DFT results

Ru(0001) (clean surface), surface Ru atom (bonded to 9 Ru, and to F of the adsorbate; 0.1 Å above the adsorbate-free surface's top heavy atom; one of 7 alike) beside the adsorbed product of the step MoF6 → MoF5* + F*, adsorbate coverage of 0.99 per nm²
functional: r2SCAN+rVV10
remark: the product may have lower forms
shortest Ru–Ru bond: 2.58 angstrom
longest Ru–Ru bond length: 2.76 angstrom
Ru–F bond length to the adsorbate: 2.16 angstrom